Calculated properties

Crystal & Space group & System & Theory & Remark & Result \\
\hline
VPtS$_{3}$Se & P3m1, no. 156 & spins alternating (0001) planes & r2SCAN+D3(BJ) & - & magnetization M 0.00 μB per atom \\
BaCuZn2 & Cmcm & - & LDA & - & reflectance at 589 nm 57.64 %; n at 589 nm 1.888; imaginary refractive index (589 nm) 3.080; n at 193 nm 0.739; imaginary refractive index (193 nm) 1.381 \\
TaMn$_{2}$AlB$_{4}$ & Pmmm, no. 47 & - & PBEsol & without LO-TO splitting & highest Γ-point phonon frequency 902 cm^-1 \\
Zr$_{3}$Se$_{5}$Te & R3, no. 146 & - & HSE06+D3(BJ) & - & calculated band gap 0.78 eV \\
NiZn2Cu5 & Pmmm & - & r2SCAN & - & enthalpy of formation -0.05 eV/atom \\
Hf$_{5}$PbSe$_{8}$ & C2/m, no. 12 & - & LDA & - & N(E) within ~0.4 eV of E$_{F}$ 0.464 states/eV per atom \\
LaTi$_{2}$B$_{2}$ & I4/mmm, no. 139 & - & MACE-MPA-0 (machine-learned potential) & without LO-TO splitting & highest Γ-point phonon frequency 395 cm^-1 \\
RuLaSr2O6 & P-1, No. 2 & - & TM & - & largest on-site spin moment 2.018 μB; optical transition energy (median) 5.985 eV \\
RuCo$_{6}$ & C2/m, no. 12 & - & PBEsol & - & shortest Co–neighbor distance in the first coordination shell 2.417 Å; maximum first-shell bond length around cobalt 2.536 Å \\
RuPtRhAl & F$\bar{4}$3m, no. 216 & - & HSE06 & - & enthalpy of formation -0.32 eV/atom \\
Ag$_{5}$PO$_{4}$Se & P4/nmm, no. 129 & - & HSE06 & - & calculated band gap 1.38 eV \\
Na2IrF6 & P-31m & at 7.5 GPa & HISS & doubtful & calculated band gap 3.21 eV \\
Na$_{2}$AgAuTe$_{2}$ & P$\bar{6}$m2, no. 187 & - & PBEsol & - & N(E) within ~0.2 eV of E$_{F}$ 0.029 states/eV per atom; Voigt–Reuss–Hill shear modulus 12.44 GPa; Young's modulus (Voigt–Reuss–Hill average) 33.23 GPa; elastic stiffness constant C$_{11}$ 97.94 GPa; elastic stiffness constant C$_{12}$ 66.64 GPa; elastic stiffness constant C$_{13}$ 13.62 GPa \\
Sr$_{3}$Zn & P4/mmm, no. 123 & +1% biaxial strain in the (001) plane & PET-MAD-S 1.6 (machine-learned potential) & - & cell volume per atom 42.4 Å³/atom \\
LiTiPb$_{2}$O$_{6}$ & R3, no. 146 & - & LAK & - & N(E) within ~0.2 eV of E$_{F}$ 0.276 states/eV per atom \\
BaHgAsF & P4/nmm, no. 129 & at 1.5 GPa & r2SCAN & doubtful & lattice constant c 9.152 Å \\
Ag$_{3}$NbP$_{2}$Cl$_{2}$ & Fmm2, no. 42 & - & MS2 & doubtful: it includes the strain energy of another functional's geometry & enthalpy of formation -0.04 eV/atom \\
C$_{8}$H$_{6}$Te$_{2}$ & P2$_{1}$/c, no. 14 & - & rVV10 & - & frequency of the lowest Γ-point optical mode (negative values denote imaginary frequencies) 29.44 cm^-1 \\
Ag2In2SnSb & R3m & - & r2SCAN & - & compression modulus 59 GPa \\
GePBr & P6$_{3}$mc, no. 186 & at 3 GPa & HSEsol & - & calculated E$_{g}$^dir 1.404 eV \\
LiCuHgSiS$_{4}$ & I$\bar{4}$, no. 82 & - & r2SCAN & - & enthalpy of formation -0.75 eV/atom \\
Sc$_{2}$MnAlO$_{6}$ & R3, no. 146 & - & SevenNet-l3i5 (machine-learned potential) & - & frequency of the lowest Γ-point optical mode (negative values denote imaginary frequencies) -165.7 cm^-1 \\
2H-AgAlO$_{2}$ & - & +2.4% biaxial strain in the (11-20) plane & HSE06 & - & photon energy at which the absorption coefficient reaches 10 μm⁻¹ 4.171 eV; reflectance at 589 nm 13.41 %; n at 589 nm 2.155; imaginary refractive index (589 nm) 0.000; n at 193 nm 1.587; imaginary refractive index (193 nm) 1.253 \\
KMgBiI$_{6}$ & P312, no. 149 & - & PET-OMAD-S (machine-learned potential) & - & Voigt–Reuss–Hill shear modulus 4.05 GPa; Young's modulus (Voigt–Reuss–Hill average) 10.79 GPa; elastic stiffness constant C$_{11}$ 22.13 GPa; elastic stiffness constant C$_{12}$ 12.38 GPa; elastic stiffness constant C$_{13}$ 7.87 GPa; elastic stiffness constant C$_{33}$ 9.72 GPa \\
CaCu5-type LaNi5 & P6/mmm & - & PBEsol & - & magnetization M 0.21 μB per atom \\
Ga$_{6}$Al$_{2}$P$_{5}$Sb$_{3}$ & R3m, no. 160 & +0.8% biaxial strain in the (11-20) plane & PET-OMAD-S (machine-learned potential) & - & elastic strain energy 1.184 meV per atom; ⟨σ$_{∥}$⟩ (tension positive) 1.014 GPa \\
MoW$_{3}$S$_{7}$Te & P3m1, no. 156 & - & HSE06+D3(BJ) & - & calculated E$_{g}$^dir 1.307 eV \\
IrSb & Fm-3m & - & PET-MAD-S 1.6 (machine-learned potential) & - & enthalpy of formation 0.23 eV/atom \\
LiZrCoSi & F$\bar{4}$3m, no. 216 & on the lattice of LiZrIrSi & r2SCAN & doubtful & electron band mass 2.34 m_e \\
RuCl2F6 & R-3, No. 148 & - & r2SCAN & doubtful: it includes the strain energy of another functional's geometry & enthalpy of formation -1.41 eV/atom \\
Ti$_{2}$InN MAX phase & - & -1.6% uniaxial strain along [1-100] & r2SCAN & - & N(E) within ~0.2 eV of E$_{F}$ 0.496 states/eV per atom; elastic strain energy 2.739 meV per atom; σ$_{uniaxial}$ (tensile > 0) -3.942 GPa \\
Sr$_{2}$HgAsSb & Cmc2$_{1}$, no. 36 & -0.5% biaxial strain in the (001) plane & PBEsol & - & elastic strain energy 0.477 meV per atom; ⟨σ$_{∥}$⟩ (tension positive) -0.430 GPa \\